{"formula": "scheelite-type WSrO₄", "case": "-3.6% equibiaxial strain in (110), other strain components zero", "xc": "HSE06", "remark": "doubtful: two programs disagree under PBEsol", "E_strain [meV per atom]": 22.81}
{"formula": "monoclinic C₄H₆", "sg": "C2/m", "xc": "HSE06+BSE", "lowest direct exciton binding energy [eV]": 2.237, "E_opt (first bright exciton) [eV]": 4.287, "refractive index n at 589 nm with electron-hole interaction": 1.742}
{"formula": "triclinic C₁₀H₁₂Br₂CuN₄O₂", "sg": "P-1", "case": "under 1 GPa pressure", "xc": "r2SCAN+D3(BJ)", "magnetic moment [Bohr magnetons per atom]": 0.03}
{"formula": "hexagonal tungsten indium carbide W₂InC", "sg": "P6₃/mmc", "xc": "PET-OMat-S (machine-learned potential)", "remark": "without LO-TO splitting", "top zone-centre optical mode [1/cm]": 590}
{"formula": "orthorhombic Al₄NP₂As", "sg": "Pmm2", "xc": "AFQMC", "cohesive energy per atom [eV atom⁻¹]": 4.368}
{"formula": "HfMnC", "sg": "P-62m", "case": "-2.4% biaxial strain in the (0001) plane", "xc": "OFR2", "electronic DOS in a window of about ±0.2 eV centered on the Fermi energy [states/eV per atom]": 0.585}
{"formula": "monoclinic indium gallium aluminum sulfide InGaAlS₃", "sg": "Cm", "xc": "r2SCAN+D3(BJ)", "hole effective mass (harmonic mean over directions) [mₑ]": 1.022}
{"formula": "tetragonal RhAuCd₂In₂ intermetallic", "sg": "P4/mmm", "xc": "r²SCAN", "volume per atom [A^3/atom]": 22.2}
{"formula": "tetragonal Ti₁₂Cu₃Ni intermetallic", "sg": "I4/mmm", "case": "+2% strain applied along the [110] axis", "xc": "HSE06", "electronic DOS in a window of about ±0.4 eV centered on the Fermi energy [states/eV per atom]": 0.715, "E_strain [meV per atom]": 2.538, "applied uniaxial stress (σ > 0 for tension) [GPa]": 2.615}
{"formula": "rock-salt InP", "case": "-1.5% equibiaxial strain in (001), other strain components zero", "xc": "LDA", "electronic DOS in a window of about ±0.2 eV centered on the Fermi energy [states/eV per atom]": 0.530, "average vF [10⁵ m/s]": 7.613}
{"formula": "V2CoIrSi2", "sg": "P-4m2", "xc": "HSE06", "density ρ [g/cm³]": 8.040, "average nearest-neighbor distance ⟨dNN⟩ [Å]": 2.375, "lattice parameter a [Å]": 3.892, "unit cell dimension c [Å]": 11.16, "average distance from the V site to the atoms in its nearest-neighbour shell [Å]": 2.600}
{"formula": "LaCo3PtC", "sg": "P6/mmm", "xc": "PBE", "lattice parameter a [Å]": 5.198, "unit cell dimension c [Å]": 6.921}